Computed values

V2MnPd6 (space group C2/m), (100) surface, 8.1 Å film / r²SCAN / magnetic moment: 1.00 μB/atom
MgYbGa4 (space group P-6m2), (11-20) surface, 4.4 Å film / HSE06 (remark: doubtful: the cells may differ in a second way, such as a distortion that only some of them made, so their differences needn't come from the stated change) / work function: 3.87 eV
FeScSi (space group #129), neutral Sc_{i} defect, 24-atom cell, from the pure elements / HSE06 (remark: doubtful: it includes the strain energy of another functional's geometry) / formation energy: 2.89 eV
CuPt(001) surface (space group #141), 3.8 Å film / PBEsol / density of states within about 0.2 eV of the Fermi level: 1.235 states/eV per atom